DFT results

compound	space group	system	functional	remark	result
amorphous InGaZnO<sub>4</sub> (a-InGaZnO<sub>4</sub>)	-	O atom (bonded to 2 In, 1 Ga and 1 Zn; 3.75 Å from the defect) at an O vacancy holding one H (charge +1; as H on metal; the missing O was bonded to 1 In, 1 Ga and 1 Zn; nearest metals In at 1.9 Å, Ga at 2.3 Å, Zn at 2.4 Å, In at 2.8 Å and In at 3.4 Å)	LAK on r2SCAN geometries	such values missed their lab check; a learned potential made the glass	nuclear quadrupole coupling constant C_Q of ¹⁷O -1.76 MHz
gaseous tetrafluorooxotungsten (WOF4)	-	W atom (bonded to O and 4 F), molecule in isolation	r2SCAN ΔSCF on r2SCAN+rVV10 geometries	its lab check passed, but lacked some of these elements; its calibration, in a metal, may not carry over; functionals disagree widely; less sure for a transition metal in a compound	W 4f7/2 photoelectron peak position on a vacuum-referenced binding-energy scale calibrated with one experimental line 44.68 eV
H segregated to the Ir(111)/Ru(0001) coherent interface	-	one impurity atom per 0.77 nm², near-coincidence match of 1:1 surface cells, in-plane rotation 0°, misfit accommodated by straining the ruthenium 0.5% and 0.5%	r2SCAN meta-GGA	this method missed its lab check; an idealized interface, with no sites tried inside the Ru; the conductor would break within itself first	effect of solute on work of separation, per solute atom, Rice-Wang (positive = cohesion-enhancing, negative = embrittling), Ir-side fracture surface carrying the solute -1.25 eV; segregation-induced change in ideal work of fracture per unit area, solute ending up on the Ir fracture surface -0.26 J m⁻²
quartz (silica)	P3<sub>2</sub>21	Hf<sub>Si</sub>–V<sub>O</sub> center, charge 0, atom: Si with 3 O at 1.64 to 1.65 Å, 1.5 Å from the defect	HSE06 ΔSCF on r2SCAN geometries	such values missed their lab check; the frozen core may make Si's shifts 10 to 20% too large	Si 2p core-level shift (CLS) referenced to the ideal bulk crystal -1.52 eV
alpha-silicon nitride	-	Hf<sub>Si</sub> defect, 6c site, 4-fold coordinated by nitrogen, average site–N distance 1.74 Å	r2SCAN meta-GGA	-	d<sub>NN</sub>(Hf–N) at q = -3 2.06 Å; off-center distance of the Hf dopant, charge state -3 0.35 Å; d<sub>NN</sub>(Hf–N) at q = -4 2.08 Å; off-center distance of the Hf dopant, charge state -4 0.55 Å
monoclinic hafnia	P2<sub>1</sub>/c	C<sub>O</sub>–H<sub>i</sub> center, charge +3, on the O site with 3 Hf at 2.04 to 2.14 Å, atom: C with 1 H at 1.08 Å, 2 O at 1.44 to 1.46 Å and 3 Hf at 2.35 to 2.71 Å, part of the defect	PBEsol ΔSCF on r2SCAN geometries	such values missed their lab check	C 1s XPS chemical shift vs. interstitial C (q = +4) -4.25 eV
gas-phase reaction SiH3N(CH3)2 → HN(CH3)2 + SiH2	-	-	transition-state theory on ωB97M(2)//PBE0-D3(BJ) with Lindemann falloff	the same calculation in ωB97M-V missed its lab check on main-group rates	base-10 logarithm of the reaction rate constant in s⁻¹ at 300 °C in N<sub>2</sub> at 100 Pa -12.3
the aqueous cleavage of the Ga-O bond of Ga(OH)2(H2O)-OGa(OH)2(H2O) (a cluster model of Ga2O3) by water	-	3 further explicit waters, in pure water, hydrolysis	LC-ωPBE-D3(BJ)/SMD//B3LYP-D4	this method missed its lab check; the metal has fewer neighbors than in many solids, so may react far more easily than its film; the metal may hold too few waters; ωB97M-V's barriers on metals are below measured ones; forms with a further bridge, which can be much lower, were left out	Gibbs energy of activation at 25 °C taken as the largest increase from the reactants or any preceding minimum 35.3 kJ/mol; log10 k (Eyring, per bond, k in s⁻¹, 25 °C, pure water) 6.6
aqueous Si–N bond hydrolysis in the silicon nitride model cluster Si(NH<sub>2</sub>)<sub>2</sub>F-NHSiH<sub>3</sub> with assistance from H<sub>2</sub>PO<sub>4</sub>⁻	-	3 additional explicit water molecules, 1 M etchant, associative mechanism	LC-ωPBE-D3(BJ)/SMD//B3LYP-D4	this method missed its lab check	ΔG(separated reactants → adduct Int4) at 25 °C -39.1 kJ/mol; Gibbs energy of the fifth transition state relative to the separated reactants (Si-O forms, 25 °C) -11.2 kJ/mol; free energy of intermediate 5 (adduct) at 25 °C with respect to the separated reactants -25.6 kJ/mol; relative Gibbs energy of adduct IM6 at 25 °C (separated reactants = 0) -50.1 kJ/mol; Gibbs energy of the seventh transition state relative to the separated reactants (H transfer, 25 °C) -43.2 kJ/mol; ΔG(INT7) vs. separated reactants (adduct, 25 °C) -62.5 kJ/mol
extra zinc atom in amorphous SiO<sub>2</sub> with an OH content of one group per six Si atoms	-	mean over the most stable site of each cell	r2SCAN meta-GGA	not checked against measurements; the glass is a bond-switching model	(2+/0) CTL above the VBM 2.44 eV
diamond cubic silicon	Fd-3m	Zn<sub>Si</sub>–Zn<sub>Si</sub> center, charge -1, spin 1/2, about C2h symmetry, nucleus: Si with 4 Si at 2.34 to 2.36 Å, 2.34 Å from the atom with the most spin, mean of 4 alike	HSE06 hybrid DFT	probably depends on the cell's size	Voronoi atomic spin population ρ 0.015 electrons; p-orbital spin population in the atom's PAW sphere 0.006 electrons; d-orbital spin population in the atom's PAW sphere 0.001 electrons
hcp Ru(0001) / hcp Ru(0001) interface with 3.5 N atoms per nm² inserted	-	stacking from bottom to top, close-packed rows parallel	r2SCAN meta-GGA	this method missed its lab check; an idealized interface	W<sub>sep</sub>,min 4.23 J m⁻²
α-aluminum oxide	R-3c	V<sub>O</sub>–V<sub>O</sub> center, charge +1, spin 1/2, about Ci symmetry, nucleus: O with 4 Al at 1.85 to 2.00 Å, 1.95 Å from the atom with the most spin, mean of 2 alike	r2SCAN on HSE06 geometries	-	¹⁷O quadrupolar coupling constant C<sub>Q</sub> 2.77 MHz; Voronoi atomic spin population ρ 0.025 electrons
wurtzite Al<sub>0.75</sub>Sc<sub>0.25</sub>N alloyed with Lu at 2.08% of the cation sites	-	no applied stress, one SQS realization with cell contents Al<sub>35</sub>Sc<sub>12</sub>LuN<sub>48</sub>	DFT (PBEsol)	not checked against measurements	unit-cell edge length a 3.237 Å; lattice parameter c 5.003 Å
LaRhIn5	P4/mmm	r2SCAN structure	HSE06 + Boltzmann transport with a constant mean free path	not checked against measurements	orbital magnetoresistance with the field perpendicular to the current (three-axis average, field × mean free path = 100 T nm) 1.9 %; orbital magnetoresistance with the field perpendicular to the current (three-axis average, field × mean free path = 1000 T nm) 39 %; orbital contribution to the longitudinal magnetoresistance at Bλ = 100 T nm, averaged over x, y and z 0.62 %; orbital contribution to the longitudinal magnetoresistance at Bλ = 1000 T nm, averaged over x, y and z 10 %
interstitial F atom in the subsurface layers of the Al/Sc-terminated Al<sub>3</sub>Sc(111) slab	-	10.3 F/nm² adlayer (9 per cell), weakest-bound atom placed in its most stable position 2.15 to 4.3 Å beneath the surface, all others adsorbed	RPBE on rescaled rev-vdW-DF2 geometries	the same calculation in rev-vdW-DF2 missed its lab check on pure metals; reference state: metastable, as a structure with a displaced host atom lies lower	relative energy (on-surface fluorine taken as zero) 2.16 eV
diamond-cubic germanium	-	K<sub>Ge</sub> defect	r2SCAN meta-GGA	-	potassium Bader net charge at a total defect charge of -1 0.68 e; potassium Bader net charge at a total defect charge of -2 0.68 e; potassium Bader net charge at a total defect charge of -3 0.67 e
conversion of NH<sub>3</sub> + Si(NH<sub>2</sub>)<sub>3</sub>(N(SiH<sub>3</sub>)<sub>2</sub>) to Si(NH<sub>2</sub>)<sub>4</sub> + SiH<sub>3</sub>(NHSiH<sub>3</sub>) in water	-	non-ionized species at 1 mol·L⁻¹ in pure water, solvent not modeled explicitly	DLPNO-CCSD(T)/CBS//B3LYP-D4 plus ωB97M-V/SMD solvation	checked against only a few measurements	Δ<sub>r</sub>G(25 °C) 10.7 kJ/mol
*Mo(OH) → *Mo + *OH on Mo(110)	-	-	rev-vdW-DF2	this method missed its lab check	transition-state energy relative to the adsorbed reactant 0.28 eV
Gd-doped polar orthorhombic ZrO<sub>2</sub> (Pca2₁) with Gd on 6.25% of cation sites and charge-compensating vacancies on 1.56% of O sites	-	coherent with the (001) plane of the polar phase at +2% biaxial strain, in its own most stable orientation, one SQS supercell (Zr<sub>30</sub>Gd<sub>2</sub>O<sub>63</sub>)	r2SCAN meta-GGA	not checked against measurements	min(a<sub>pc</sub>, b<sub>pc</sub>, c<sub>pc</sub>) 5.042 Å; intermediate pseudocubic lattice parameter 5.201 Å; longest pseudocubic lattice parameter 5.398 Å
CH<sub>3</sub>N(CH<sub>3</sub>)CH<sub>2</sub>C(CH<sub>3</sub>)(O)O* → CH<sub>3</sub>N(CH<sub>3</sub>)CHC(CH<sub>3</sub>)(O)O* + H* on Cu(111)	-	-	RPBE//rev-vdW-DF2	-	transition-state energy relative to the adsorbed reactant 0.71 eV
the product complex of the gas-phase ligand exchange TaBr5 + AlH3 → TaHBr4 + AlH2Br	-	singlet	ωB97X-D3(BJ)	-	separation of the aluminum and bromine atoms between which the reaction forms a bond 2.26 Å; Mayer bond order of the Al–Br bond formed in the reaction 1.15
the gas-phase dissociation SO(OH)2⁺ → SO2(OH)⁺ + H	-	parent molecule: sulfurous acid	ωB97M-V//ωB97X-D3(BJ)	not checked against measurements	ΔE<sub>diss</sub>(0 K) 3.02 eV
AlN(0001) surface with 3/4 of the topmost Al atoms terminated by NH<sub>2</sub> and the remaining 1/4 by NH<sub>3</sub>	-	Si atom (in Cl5Si2; bonded to 3 Cl and Si) of reacted Si2Cl6 (split into Cl5H2NSi2 (with NH2 from the slab, with no bond to the surface) and Cl (on Al)), coverage 1.00 × 10¹⁴ cm⁻²	r2SCAN+rVV10	the slab has an unscreened polarization field; other products may be lower	smallest bond length d(Si–Cl) 2.04 Å; longest Si–Cl bond 2.05 Å; d(Si–Si) 2.36 Å; height above the topmost non-hydrogen atom of the adsorbate-free surface 4.1 Å
vapor-phase ligand metathesis of MoF<sub>6</sub> with AlI<sub>3</sub> giving MoF<sub>5</sub>I and AlFI<sub>2</sub>	-	-	PBE0-D3(BJ)//ωB97X-D3(BJ) (ωB97X-V for some structures)	not checked against measurements	relative enthalpy ΔH of the singlet TS in step 1 of 2 at 298 K (separated reactants as zero) -15.3 kJ/mol
Si–H bond-breaking step for Si(OSiH<sub>3</sub>)<sub>3</sub>-H + H<sub>3</sub>PO<sub>4</sub> in aqueous solution (Si native oxide cluster model)	-	3 additional explicit water molecules, 1 M etchant, associative mechanism	ωB97M-V/C-PCM//B3LYP-D4	this method missed its lab check; the change with temperature is unreliable	log10 of the pseudo-first-order Eyring rate constant per bond in s⁻¹ at 80 °C and 1 mol/L etchant -6.2; log10 of the pseudo-first-order Eyring rate constant per bond in s⁻¹ at 160 °C and 1 mol/L etchant -4.9
Cr–Tl pair (neutral atoms, isolated)	-	state: lowest found, energy reference: free atoms	scalar-relativistic ωB97M-V	not checked against measurements; lacks spin-orbit coupling, which matters here	interaction energy at a separation of 1 Å 181.5 eV; interaction energy at a separation of 1.1 Å 120.4 eV; interaction energy at a separation of 1.2 Å 81.58 eV; interaction energy at a separation of 1.3 Å 55.24 eV; interaction energy at a separation of 1.4 Å 37.40 eV; interaction energy at a separation of 1.5 Å 25.18 eV
H<sub>3</sub>PO<sub>4</sub>-mediated Si–O bond scission in the SiO<sub>2</sub> model cluster SiF<sub>3</sub>-OSi(OSiH<sub>3</sub>)<sub>3</sub> in water	-	3 additional explicit water molecules, 1 M etchant, associative mechanism	ωB97M-V/SMD//B3LYP-D4	this method missed its lab check	contribution of the gas-phase electronic energy to Δ‡G at T = 25 °C -109.6 kJ/mol; implicit solvation contribution to the free energy barrier at 25 °C 82.3 kJ/mol; ZPE contribution to ΔG‡ at 25 °C 8.6 kJ/mol; thermal enthalpy contribution to ΔG‡ at 25 °C -3.4 kJ/mol; contribution of the entropy of activation to ΔG‡ at 25 °C (−TΔS‡) 68.9 kJ/mol
rhombohedral germanium telluride	-	As<sub>Te</sub> defect	r2SCAN+rVV10 with HSE06 band edges + a hydrogenic model with r2SCAN's band mass	spin-orbit coupling matters here, and is left out; this method missed its lab check	(0/−) CTL above the VBM 0.00 eV; (0/−) CTL below the CBM 0.72 eV
aqueous species Co(C<sub>3</sub>H<sub>3</sub>NS)(H<sub>2</sub>O)<sub>5</sub>²⁺	-	octahedral, quartet, ligand bound by 1 ring N; ligand, in any protonation state: thiazole	B3LYP-D4/C-PCM with no outer waters	-	largest harmonic wavenumber 3829 cm⁻¹
gas-phase dissociative ionization e⁻ + MoMeCl5 → MoCl5 + CH3⁺ + 2 e⁻	-	-	PBE0-D3(BJ)//ωB97X-D3(BJ)	not checked against measurements	0 K thermochemical threshold energy 10.39 eV
gaseous N2H4	-	name: hydrazine	binary-encounter-Bethe (BEB) theory on Hartree-Fock orbitals with an ωB97M-V threshold	not checked against measurements	electron-impact ionization rate constant (Maxwellian EEDF, T<sub>e</sub> = 2 eV) 1.3e-16 m³/s; electron-impact ionization rate constant (Maxwellian EEDF, T<sub>e</sub> = 3 eV) 1e-15 m³/s; electron-impact ionization rate constant (Maxwellian EEDF, T<sub>e</sub> = 5 eV) 6.6e-15 m³/s; electron-impact ionization rate constant (Maxwellian EEDF, T<sub>e</sub> = 10 eV) 3.5e-14 m³/s